Computed values

[DFT-PBEsol] In₂B₂PSb₃ (space group P4̄m2, no. 115): near-Fermi-level density of states (DOS, window half-width ≈ 0.2 eV) = 0.105 states/eV per atom, GH = 30.41 GPa, polycrystalline Young's modulus (Hill) = 79.91 GPa, single-crystal elastic constant C11 = 108.5 GPa, single-crystal elastic constant C12 = 52.50 GPa, single-crystal elastic constant C13 = 51.68 GPa
[rev-vdW-DF2] La₄Al₃Cd (space group C2/m, no. 12): near-Fermi-level density of states (DOS, window half-width ≈ 0.2 eV) = 0.685 states/eV per atom
[BEEF-vdW] Mn3Fe3Co2Pt2 (space group P4mm) (remark: doubtful: it relaxed to a cell whose proportions differ from the given one's by over 8%): near-Fermi-level density of states (DOS, window half-width ≈ 0.2 eV) = 0.799 states/eV per atom, spin polarization around the Fermi energy = -9.88 %, maximum local spin moment = 3.568 Bohr magnetons
[DFT-PBEsol] Sb2O2Se (space group Immm), at 1 GPa: near-Fermi-level density of states (DOS, window half-width ≈ 0.2 eV) = 0.086 states/eV per atom
[DFT-r2SCAN] NpCuSbO (space group P4/nmm): near-Fermi-level density of states (DOS, window half-width ≈ 0.2 eV) = 0.833 states/eV per atom, spin polarization around the Fermi energy = 72.83 %, maximum local spin moment = 3.563 Bohr magnetons
[EV93] Co₃AgCu₂Au₂ (space group R3m, no. 160): near-Fermi-level density of states (DOS, window half-width ≈ 0.2 eV) = 0.834 states/eV per atom, spin polarization around the Fermi energy = -62.90 %, maximum local spin moment = 1.904 Bohr magnetons
[DFT-PBEsol] Ru₂PtNiAl₄ (space group P4mm, no. 99): near-Fermi-level density of states (DOS, window half-width ≈ 0.2 eV) = 0.436 states/eV per atom
[WC] YPd2Tl3 (space group P6/mmm): near-Fermi-level density of states (DOS, window half-width ≈ 0.2 eV) = 0.481 states/eV per atom
[TASK] Mn2Ir4TlAl (space group P4/mmm) (remark: not the ground state): near-Fermi-level density of states (DOS, window half-width ≈ 0.2 eV) = 0.600 states/eV per atom, spin polarization around the Fermi energy = 51.64 %, maximum local spin moment = 4.203 Bohr magnetons
[DFT-HSE06] CoAgBi₆ (space group R3̄, no. 148): near-Fermi-level density of states (DOS, window half-width ≈ 0.2 eV) = 0.491 states/eV per atom, single-crystal elastic constant C11 = 64.19 GPa, single-crystal elastic constant C12 = 69.43 GPa, single-crystal elastic constant C13 = 44.74 GPa, single-crystal elastic constant C33 = 59.25 GPa, single-crystal elastic constant C44 = 20.31 GPa
[DFT-HSE06] CeAgCd (space group P6̄2m, no. 189), using the CeCuCd cell parameters: near-Fermi-level density of states (DOS, window half-width ≈ 0.2 eV) = 0.876 states/eV per atom
[DFT (LDA)] anti-CdI2-type Ti2O (space group P-3m1), -3% uniaxial strain along [1-100]: near-Fermi-level density of states (DOS, window half-width ≈ 0.2 eV) = 0.372 states/eV per atom, ⟨vF⟩ = 3.658 10⁵ m/s